Calculated properties

With PET-OMat-S (machine-learned potential), we obtain for the Au-Cd compound Au2Cd3 [No. 164] a bulk modulus of 69 GPa.

Calculations on calcium tin selenide (CaSnSe2) [No. 123] with PET-MAD-S 1.6 (machine-learned potential) yield a bulk modulus of 52 GPa.

Calculations on B3N2P [I-4m2] with GFN1-xTB (tight binding) yield a bulk modulus of 277 GPa.

With PBEsol, we obtain for tantalum niobium cobalt boride (TaNbCo4B4) [No. 65] a bulk modulus of 311 GPa.

Calculations on YMgNO [No. 26] with MACE-MPA-0 (machine-learned potential) yield a bulk modulus of 117 GPa.

Calculations on Ta6CN2 [P312] with PBEsol yield a bulk modulus of 299 GPa.

With PET-OMat-S (machine-learned potential), we obtain for the Rh-Al-Sn compound Rh2Al2Sn [No. 164] a bulk modulus of 134 GPa.

Calculations on Pb3BeSTe3 [No. 160] with PET-OMat-S (machine-learned potential) yield a bulk modulus of 29 GPa.

Calculations on lithium cadmium aluminum telluride (LiCdAlTe3) [No. 8] with GAM yield a bulk modulus of 25 GPa.

With LDA, we obtain for strontium calcium gold arsenide (SrCaAuAs) [No. 216] a bulk modulus of 59 GPa.

Calculations on BiCdInBr2Cl4 [No. 5] with PBEsol yield a bulk modulus of 17 GPa.

With HSE03, we obtain for AgCu2C3N3S3 [No. 8] a bulk modulus of 35 GPa.

Calculations on lanthanum aluminum carbide (LaAl2C2) [No. 164] with PET-MAD-S 1.6 (machine-learned potential) yield a bulk modulus of 125 GPa.

Calculations on Sc2PdAu [P4/mmm] with PBEsol yield a bulk modulus of 120 GPa.

With PET-MAD-S 1.6 (machine-learned potential), we obtain for Fr2Na6Te3Se [Fmm2] a bulk modulus of 16 GPa.

With PET-OMAD-S (machine-learned potential), we obtain for lead cadmium tin telluride (Pb3CdSnTe5) [No. 160] a bulk modulus of 42 GPa.